Simulation summary

With rev-vdW-DF2, we obtain for COH adsorbed on Al/Sc-terminated Al3Sc(111) (remark: this method missed its lab check) a formation energy (against CH4(g), H2O(g) and H2(g)) of 2.15 eV.
Calculations on cyclo[C(CH3)(SiCl)CHCHCHCH] adsorbed on Sc/Si-terminated ScSi(010) (axes c < a < b) with RPBE//rev-vdW-DF2 (remark: the same calculation in rev-vdW-DF2 missed its lab check; some starts fell apart, so it may be short-lived) yield a formation energy (against CH4(g), SiH4(g), HCl(g) and H2(g)) of 7.72 eV.
With rev-vdW-DF2, we obtain for AlF₂ adsorbed on the Ru(0001) surface (remark: this method missed its lab check) a formation energy (against Al(s), HF(g) and H2(g)) of -4.00 eV.
Calculations on F_O in amorphous In-Ga-Zn-O (In:Ga:Zn = 1:1:2) (in place of an O atom that was bonded to Ga at 1.84 and 1.88 Å and Zn at 1.97 Å, Fermi level at the bottom of the conduction band, with 1/2 F₂ and 1/2 O₂ as references) with DD-PBE0 (remark: a learned potential made the glass; not checked against measurements; one site in one model) yield a formation energy (charge -1) of 0.66 eV.
With rev-vdW-DF2, we obtain for MoH(CO) adsorbed on the Mo(110) surface (remark: this method missed its lab check) a formation energy (against Mo(s), CH4(g), H2O(g) and H2(g)) of 0.83 eV.
With r2SCAN+rVV10//rev-vdW-DF2, we obtain for Mo(HN(CH3)2)(N(CH3)2)3(NH) adsorbed on Mo/N-terminated β-Mo2N(001) (remark: the same calculation in rev-vdW-DF2 missed its lab check) a formation energy (against Mo(s), CH4(g), NH3(g) and H2(g)) of 4.05 eV.
With rev-vdW-DF2, we obtain for BN* on Al-terminated RuAl(100) (remark: this method missed its lab check) a formation energy (against BH3(g), NH3(g) and H2(g)) of -0.52 eV.
With rev-vdW-DF2, we obtain for cyclic CH₂CH₂CH₂CH₂CH adsorbed on the Si-terminated TiSi(210) surface (lattice parameters b < c < a) (remark: this method missed its lab check) a formation energy (against CH4(g) and H2(g)) of 3.55 eV.
With HSE06, we obtain for amorphous indium zinc oxide (1:3 In:Zn) with one O replaced by Cl (averaged over sites, E_F = CBM, ½Cl₂ and ½O₂ references) (remark: a learned potential made the glass; not checked against measurements; some sites trap no further electrons) a formation energy (charge +1) of 1.43 eV.
Calculations on W(CH₃)₅ on tetragonal WSi₂(112) with Si termination with rev-vdW-DF2 (remark: this method missed its lab check) yield a formation energy (against W(s), CH4(g) and H2(g)) of 5.05 eV.
Calculations on adsorbed Ti(CH₃) on N/Ti-terminated TiN(100) with optB88-vdW//rev-vdW-DF2 (remark: the same calculation in rev-vdW-DF2 missed its lab check) yield a formation energy (against Ti(s), CH4(g) and H2(g)) of 1.71 eV.
Calculations on PH* on Si-terminated CoSi₂(111) with optB88-vdW//rev-vdW-DF2 (remark: the same calculation in rev-vdW-DF2 missed its lab check) yield a formation energy (against PH3(g) and H2(g)) of -0.83 eV.
Calculations on amorphous indium gallium oxide (3:1 In:Ga) with one O replaced by F (O site, original bond lengths 1.85 Å (Ga) and 2.17, 2.31, 2.32 Å (In), Fermi energy at the CBM, relative to ½F₂ and ½O₂) with HSE06 (remark: a learned potential made the glass; not checked against measurements; one site in one model) yield a formation energy (charge +1) of -0.65 eV.
With r2SCAN, we obtain for interstitial F in amorphous InGaZnO4 of low density (5.53 g/cm³) (at a site where it rests at charge -1 as a fluoride ion, with F bonded to Zn at 1.96 Å, Zn at 2.09 Å, Zn at 2.18 Å, Fermi level at the conduction band minimum, against ½F2) (remark: a learned potential made the glass; not checked against measurements; one site in one model; includes a lasting rearrangement of the glass) a formation energy (charge -1) of -3.55 eV.
Calculations on adsorbed Co(CH₂CHCH)(CO)₃ on Co/Si-terminated CoSi(100) with RPBE//rev-vdW-DF2 (remark: the same calculation in rev-vdW-DF2 missed its lab check) yield a formation energy (against Co(s), CH4(g), H2O(g) and H2(g)) of 9.38 eV.
Calculations on ZnCl adsorbed on the W(110) surface with rev-vdW-DF2 (remark: this method missed its lab check) yield a formation energy (against Zn(s), HCl(g) and H2(g)) of -1.86 eV.